{"compound": "a-InGaZnO4 (low density, 5.24 g/cc)", "system": "O atom (bonded to 3 In and 1 Zn; 2.92 Å from the defect) at interstitial H (charge -1; as H on metal; nearest metals Ga at 1.6 Å, Zn at 1.8 Å, Ga at 3.0 Å, Zn at 3.2 Å and Ga at 3.3 Å)", "method": "LAK on r²SCAN geometries", "remark": "such values missed their lab check; a learned potential made the glass; usually not the lowest form at this charge", "quadrupole coupling C_Q of ¹⁷O [MHz]": 1.66}
{"compound": "a-In–Ga–Zn–O with cation ratio In:Ga:Zn = 4:2:3", "system": "O atom (bonded to 1 In, 1 Ga and 1 Zn at 1.84 to 2.09 Å), quenched, defect-free, sample ID 2", "method": "LAK on r²SCAN geometries", "remark": "such values missed their lab check; a learned potential made the glass", "quadrupole coupling C_Q of ¹⁷O [MHz]": 5.07}
{"compound": "a-In–Ga–Zn–O with cation ratio In:Ga:Zn = 10:1:1", "system": "O atom (bonded to 3 In; 3.14 Å from the defect) at interstitial H (charge -1; as a hydroxyl; nearest metals Zn at 2.5 Å, In at 2.6 Å, In at 2.6 Å, In at 3.0 Å and In at 3.3 Å)", "method": "HSE06 on r²SCAN geometries", "remark": "such values missed their lab check; a learned potential made the glass; it may ionize in a larger cell; metals trap two of the electrons, and in HSE06 such forms are almost never as stable as charge +1", "quadrupole coupling C_Q of ¹⁷O [MHz]": 3.65}
{"compound": "a-In–Ga–Zn–O with cation ratio In:Ga:Zn = 1:2:1", "system": "O atom (bonded to 3 In; to 4 In without the defect; 3.20 Å from the defect) at an O vacancy holding one H (charge +1; as H on metal; the missing O was bonded to 3 In and 1 Ga; nearest metals In at 1.9 Å, In at 2.5 Å, In at 2.6 Å, Ga at 2.7 Å and Zn at 3.0 Å)", "method": "r²SCAN", "remark": "such values missed their lab check; a learned potential made the glass; includes a lasting rearrangement of the glass", "quadrupole coupling C_Q of ¹⁷O [MHz]": 3.17, "field-gradient asymmetry η": 0.66}
{"compound": "a-In–Ga–Zn–O with cation ratio In:Ga:Zn = 5:1:3", "system": "O atom (bonded to 3 In and 1 Zn; 3.05 Å from the defect) at an O vacancy holding two H (charge +2; as one H on metal and a hydroxyl; the missing O was bonded to 3 In and 1 Zn; nearest metals In at 2.0 Å, In at 2.5 Å, In at 2.6 Å, Zn at 2.6 Å and In at 3.6 Å)", "method": "r²SCAN", "remark": "such values missed their lab check; a learned potential made the glass", "quadrupole coupling C_Q of ¹⁷O [MHz]": -2.47, "field-gradient asymmetry η": 0.88}
{"compound": "a-In–Ga–Zn–O with cation ratio In:Ga:Zn = 2:2:1", "system": "O atom (bonded to 2 In and 1 Ga; 2.71 Å from the defect) at interstitial H (charge -1; as H on metal; nearest metals In at 1.8 Å, In at 2.0 Å, Ga at 2.8 Å, In at 3.1 Å and Zn at 3.2 Å)", "method": "HSE06 on r²SCAN geometries", "remark": "such values missed their lab check; a learned potential made the glass; usually not the lowest form at this charge; the sign means little, as η is near 1", "quadrupole coupling C_Q of ¹⁷O [MHz]": -3.76}
{"compound": "amorphous Ga2O3", "system": "O atom (bonded to 3 Ga; 2.50 Å from the defect) at interstitial H (charge +1; as a hydroxyl; nearest metals Ga at 2.2 Å, Ga at 2.3 Å, Ga at 2.6 Å, Ga at 2.9 Å and Ga at 2.9 Å)", "method": "LAK on r²SCAN geometries", "remark": "such values missed their lab check; a learned potential made the glass; includes a lasting rearrangement of the glass", "quadrupole coupling C_Q of ¹⁷O [MHz]": 5.24}
{"compound": "amorphous Ga-Zn oxide (Ga:Zn = 5:1)", "system": "O atom (bonded to 2 Ga at 1.77 to 1.79 Å), defect-free, quenched sample 2", "method": "r²SCAN with semicore states", "remark": "such values missed their lab check; a learned potential made the glass", "quadrupole coupling C_Q of ¹⁷O [MHz]": -5.10}
{"compound": "amorphous In-Ga-O with In:Ga = 1:1", "system": "O atom (bonded to 2 In and 1 Ga at 1.83 to 2.25 Å), quenched, defect-free, sample ID 3", "method": "HSE06 on r²SCAN geometries", "remark": "such values missed their lab check; a learned potential made the glass", "quadrupole coupling C_Q of ¹⁷O [MHz]": 4.98}
{"compound": "a-In–Ga–Zn–O with cation ratio In:Ga:Zn = 4:1:1", "system": "O atom (bonded to 4 In; 2.75 Å from the defect) at an O vacancy holding one H (charge +1; as H on metal; the missing O was bonded to 3 In and 1 Zn; nearest metals Zn at 1.9 Å, In at 2.1 Å, In at 2.2 Å, In at 2.4 Å and In at 3.6 Å)", "method": "HSE06 on r²SCAN geometries", "remark": "such values missed their lab check; a learned potential made the glass", "quadrupole coupling C_Q of ¹⁷O [MHz]": 1.77}
{"compound": "amorphous In-Zn-O with In:Zn = 1:2", "system": "O atom (bonded to 1 In and 3 Zn; 3.14 Å from the defect) at an O vacancy (charge 0; the missing O was bonded to 2 In and 2 Zn; nearest metals In at 1.5 Å, Zn at 1.9 Å, In at 2.6 Å, Zn at 3.0 Å and Zn at 3.0 Å)", "method": "LAK on r²SCAN geometries", "remark": "such values missed their lab check; a learned potential made the glass", "quadrupole coupling C_Q of ¹⁷O [MHz]": -1.98}
{"compound": "a-In–Ga–Zn–O with cation ratio In:Ga:Zn = 5:1:6", "system": "O atom (bonded to 2 In and 2 Zn; to 1 In and 3 Zn without the defect; 2.29 Å from the defect) at an O vacancy holding one H (charge -1; as H on metal; the missing O was bonded to 1 In and 3 Zn; nearest metals Zn at 1.6 Å, Zn at 1.8 Å, In at 2.0 Å, Zn at 2.2 Å and Zn at 3.1 Å)", "method": "HSE06 on r²SCAN geometries", "remark": "such values missed their lab check; a learned potential made the glass; it may ionize in a larger cell; metals trap two of the electrons, and in HSE06 such forms are almost never as stable as charge +1", "quadrupole coupling C_Q of ¹⁷O [MHz]": 2.99}
{"compound": "amorphous Ga-Zn oxide (Ga:Zn = 1:1)", "system": "O atom (bonded to 1 Ga and 3 Zn; 3.18 Å from the defect) at an O vacancy holding two H (charge +2; as one H on metal and a hydroxyl; the missing O was bonded to 2 Ga and 1 Zn; nearest metals Ga at 1.7 Å, Ga at 2.1 Å, Zn at 2.2 Å, Zn at 3.3 Å and Zn at 3.5 Å)", "method": "r²SCAN", "remark": "such values missed their lab check; a learned potential made the glass", "quadrupole coupling C_Q of ¹⁷O [MHz]": 3.26, "field-gradient asymmetry η": 0.63}
{"compound": "amorphous In-Zn-O with In:Zn = 1:1", "system": "O atom (bonded to 3 In; to 4 In without the defect; 3.57 Å from the defect) at interstitial H (charge +1; as a hydroxyl; nearest metals In at 2.6 Å, In at 2.6 Å, In at 2.7 Å, In at 2.8 Å and In at 2.8 Å)", "method": "LAK on r²SCAN geometries", "remark": "such values missed their lab check; a learned potential made the glass; includes a lasting rearrangement of the glass", "quadrupole coupling C_Q of ¹⁷O [MHz]": 4.59}
{"compound": "amorphous In2O3", "system": "O atom (bonded to 3 In; 3.10 Å from the defect) (the lower in coupling of 2 such) at an O vacancy holding one H (charge +1; as H on metal; the missing O was bonded to 3 In; nearest metals In at 2.1 Å, In at 2.3 Å, In at 3.1 Å, In at 3.7 Å and In at 3.9 Å)", "method": "HSE06 on r²SCAN geometries", "remark": "such values missed their lab check; a learned potential made the glass; includes a lasting rearrangement of the glass", "quadrupole coupling C_Q of ¹⁷O [MHz]": -4.78}
{"compound": "a-In–Ga–Zn–O with cation ratio In:Ga:Zn = 1:3:2", "system": "O atom (bonded to 1 In, 1 Ga and 1 Zn; 2.62 Å from the defect) at an O vacancy (charge +2; the missing O was bonded to 2 In and 2 Zn; nearest metals In at 2.0 Å, In at 2.2 Å, Zn at 2.7 Å, Zn at 3.2 Å and Zn at 3.7 Å)", "method": "LAK on r²SCAN geometries", "remark": "such values missed their lab check; a learned potential made the glass", "quadrupole coupling C_Q of ¹⁷O [MHz]": 5.76}